compound & symmetry & system & theory & result \\
\hline
Y3Sc2SiTe5 & C2/m, monoclinic & -0.8% biaxial strain in the (010) plane & DFT-r2SCAN & maximum first-shell bond length around silicon 3.006 Å; out-of-plane strain ε_⊥ for the (010) orientation 0.239 % \\
Ti2V2Si2C & Cm, monoclinic & at 3 GPa & DFT-r2SCAN & maximum first-shell bond length around silicon 3.092 Å; ΔV/V -1.964 % \\
GeSi2O6 & C222 & +1.6% biaxial strain in the (001) plane & DFT-r2SCAN & maximum first-shell bond length around silicon 1.616 Å; out-of-plane strain ε_⊥ for the (001) orientation -2.012 % \\
V5Si & Cmmm, orthorhombic & -2% biaxial strain in the (001) plane & DFT-r2SCAN & maximum first-shell bond length around silicon 3.219 Å; out-of-plane strain ε_⊥ for the (001) orientation 3.009 % \\
SnSiGeO6 & P1 & +2.4% biaxial strain in the (010) plane & DFT-r2SCAN & maximum first-shell bond length around silicon 1.636 Å; out-of-plane strain ε_⊥ for the (010) orientation -2.369 % \\
Sr2Si3 & Cmcm, orthorhombic & - & DFT-r2SCAN & maximum first-shell bond length around silicon 2.415 Å \\
HfZr3Mo2Si4 & Amm2, orthorhombic & - & DFT-r2SCAN & maximum first-shell bond length around silicon 2.795 Å \\
Sr3SiO & Imma, orthorhombic & -0.5% biaxial strain in the (100) plane & DFT-HSE06 & maximum first-shell bond length around silicon 3.955 Å; out-of-plane strain ε_⊥ for the (100) orientation 0.231 % \\
Ni5Si & Cmmm, orthorhombic & -0.8% biaxial strain in the (001) plane & DFT-PBEsol & maximum first-shell bond length around silicon 2.471 Å; out-of-plane strain ε_⊥ for the (001) orientation 1.036 % \\
RuCo2GeSi2 & Amm2, orthorhombic & +2% uniaxial strain along [001] & DFT-PBEsol & maximum first-shell bond length around silicon 2.898 Å; average lateral strain -0.702 % \\
MgSiO3 post-perovskite & - & +1.2% uniaxial strain along [100] & DFT-HSE06 & maximum first-shell bond length around silicon 1.811 Å; average lateral strain -0.125 % \\
Fe2Co4Si3Ge & Pmm2, orthorhombic & - & DFT-PBEsol & maximum first-shell bond length around silicon 2.551 Å \\